We ran SCAN on cubic CuHfInIr (#216) (remark: doubtful: it includes the strain energy of another functional's geometry) and found that its formation energy is -0.53 eV per atom. We ran r2SCAN meta-GGA on hexagonal AsC2SeTi4 (#187) and found that its formation energy is -1.15 eV per atom. We ran SCAN on hexagonal MgPdY (#189) (remark: doubtful: it includes the strain energy of another functional's geometry) and found that its formation energy is -0.81 eV per atom. We ran SevenNet-l3i5+D3(BJ) (machine-learned potential) on YScN2 (C2/m) and found that its formation energy is -1.94 eV per atom. When rhombohedral Cd3HgS7Zn3 (#160) is calculated with DFT (PBEsol), the formation energy is -0.61 eV per atom. When monoclinic Rb2Se4Sn2Sr (#12) is calculated with r2SCAN meta-GGA, the formation energy is -1.23 eV per atom. We ran SCAN on WC (P63/mmc) and found that its formation energy is 0.14 eV per atom. Experiment gives WC (hexagonal, P-6m2) a formation enthalpy of -38.1 kJ/mol, or -0.197 eV/atom (298 K, error above 10%). When MnNiGa2 (P4/mmm) is calculated with MS2, the formation energy is -0.32 eV per atom. We ran PET-OMat-S (machine-learned potential) on hexagonal CuScTi (#189) and found that its formation energy is -0.07 eV per atom. We ran mBEEF on cubic Mo2NbW (#225) and found that its formation energy is -0.12 eV per atom. We ran RPA@r2SCAN on cubic CoV7 (#229) and found that its formation energy is -0.05 eV per atom. We ran DFT-LDA on monoclinic STeW (#10) and found that its formation energy is -0.34 eV per atom. We ran r2SCAN meta-GGA on tetragonal AlCu2Ir3 (#99) and found that its formation energy is -0.21 eV per atom. We ran r2SCAN meta-GGA on rhombohedral Hf2Mo3 (#166) and found that its formation energy is -0.07 eV per atom. We ran PET-OMAD-S (machine-learned potential) on SrIr2Si2 (I4/mmm) and found that its formation energy is -0.89 eV per atom. When Cu2GeS3 (Cm) (Cm order) is calculated with HSE06 hybrid DFT (remark: doubtful: it includes the strain energy of another functional's geometry), the formation energy is -0.31 eV per atom. As measured, Cu2GeS3 (Cc) has a formation enthalpy of -213.7 kJ/mol (298 K, EMF).